PBEsol gives Si: silicon with 1 Na added and 3 Si removed, in charge state −1, structure 7c1f22 an energy referenced to the starting point of -0.73 eV.